We ran r2SCAN+rVV10 on polar orthorhombic (Pca21) Hf0.5Zr0.5O2 with Ce on 6.25% of the cation sites ((001) film at +3% biaxial strain, one quasi-random Hf15Zr15Ce2O64 cell, uniform polarization reversal with the polar and spacer layers swapping roles) (remark: not checked against measurements; the path passes a structure below both polar states) and found that its energy barrier for polarization reversal is 7.4 meV per formula unit. When Pca2₁ HfO2 with 12.5% Gd on cation sites, compensated by vacancies on 3.12% of O sites (Hf28Gd4O62 SQS (one configuration), (001) film strained biaxially by +2%, collective polarization reversal, anions crossing the cation planes, Pbcm-mediated) is calculated with HSE06 on r2SCAN+rVV10 geometries (remark: not checked against measurements), the energy barrier for polarization reversal is 209.3 meV per formula unit. When nitrogen-doped polar orthorhombic ZrO2 (space group Pca2_1), N on 3.12% of anion sites, compensating V_O on 1.56% of O sites ((111) thin film, ε_biaxial = 0%, Zr32O61N2 supercell, coherent switching via Pbcm with oxygen passing through the cation layers) is calculated with PBEsol (remark: not checked against measurements), the energy barrier for polarization reversal is 148.7 meV per formula unit, the energy offset of the reversed-polarization state from the starting state, without dopant migration is 16.9 meV per formula unit and the Ps along c (ΔP/2) is 66.2 μC cm⁻². When La-doped ferroelectric HfO2 (Pca21, 12.5% cation substitution, 3.12% of O sites vacant for charge compensation) with dopants filling adjacent (001) cation planes one after another (zero stress, Hf28La4O62 supercell, homogeneous polarization switching via the tetragonal phase) is calculated with PBEsol (remark: not checked against measurements; the polar phase is strongly distorted; the tetragonal structure is no minimum here, so the path may pass by others), the energy barrier for polarization reversal is 104.1 meV per formula unit, the energy offset of the reversed-polarization state from the starting state, without dopant migration is 88.3 meV per formula unit and the Ps along c (ΔP/2) is 40.0 μC cm⁻². When wz-AlN:Zn,Ti with 16.7% Zn and 16.7% Ti as percentages of all cation sites ((0001) film with εxx = εyy = +2% in the film plane, one Al32Zn8Ti8N48 SQS supercell, all dipoles reversed together via the layered hexagonal structure) is calculated with r²SCAN (remark: not checked against measurements), the energy barrier for polarization reversal is 208.4 meV per formula unit, the energy offset of the reversed-polarization state from the starting state, without dopant migration is -2.3 meV per formula unit and the Ps along c (ΔP/2) is 118.8 μC cm⁻². We ran r²SCAN on polar orthorhombic (Pca21) Hf0.5Zr0.5O2 with Sn on 6.25% of the cation sites ((111) film at 0% biaxial strain, one quasi-random Hf15Zr15Sn2O64 cell, uniform polarization reversal with oxygen crossing the cation planes, through Pbcm) (remark: not checked against measurements) and found that its energy barrier for polarization reversal is 164.9 meV per formula unit, its energy offset of the reversed-polarization state from the starting state, without dopant migration is 0.7 meV per formula unit and its Ps along c (ΔP/2) is 70.8 μC cm⁻². We ran r2SCAN+rVV10 on wz-AlN with Si and compensating vacancies on 6.25% and 2.08% of the cation lattice sites, respectively ((0001) film, equibiaxial strain +3%, one SQS realization (Al44Si3N48), lowest unconstrained path found for polarization switching in 48 f.u.) (remark: not checked against measurements) and found that its energy barrier for polarization reversal is 60.9 meV per formula unit. We ran LDA on Sr-doped polar orthorhombic (Pca2_1) HfO2 with Sr on 3.12% of cation sites, compensating vacancies on 1.56% and uncompensated vacancies on 3.12% of the O sites (σ = 0, Hf31SrO61 SQS (one configuration), homogeneous P reversal through Pbcm, O anions traversing the metal planes) (remark: not checked against measurements) and found that its energy barrier for polarization reversal is 150.7 meV per formula unit, its energy offset of the reversed-polarization state from the starting state, without dopant migration is 13.3 meV per formula unit and its Ps along c (ΔP/2) is 65.1 μC cm⁻². We ran HSE06 on r2SCAN+rVV10 geometries on polar orthorhombic (Pca21) ZrO2 with La on 6.25% of the cation sites and H on 3.12% of the anion sites (σ = 0, Zr30La2O62H2 SQS (one configuration), homogeneous P reversal through Pbcm, O anions traversing the metal planes) (remark: not checked against measurements) and found that its energy barrier for polarization reversal is 154.2 meV per formula unit. When wurtzite Al0.75Sc0.25N with Mg on 4.17% of the cation sites and Hf on 4.17% of the cation sites (stress-free, one quasi-random Al32Sc12Hf2Mg2N48 cell, lowest unconstrained path found for polarization reversal in 48 formula units) is calculated with r²SCAN (remark: not checked against measurements), the energy barrier for polarization reversal is 67.0 meV per formula unit. We ran r2SCAN+rVV10 on wurtzite GaN with 2.08% of the anions replaced by As (homogeneous ferroelectric switching via the layered hexagonal (h-BN-like) state, Ga48N47As supercell, zero external stress) (remark: not checked against measurements) and found that its energy barrier for polarization reversal is 492.3 meV per formula unit, its energy offset of the reversed-polarization state from the starting state, without dopant migration is 0.0 meV per formula unit and its Ps along c (ΔP/2) is 132.8 μC cm⁻². When wurtzite ZnS alloyed with Mg at 25% of the cation sites (cell relaxed to zero stress, single Zn36Mg12S48 SQS, all units switched together via the layered hexagonal phase) is calculated with HSE06 on r2SCAN+rVV10 geometries (remark: not checked against measurements), the energy barrier for polarization reversal is 272.2 meV per formula unit.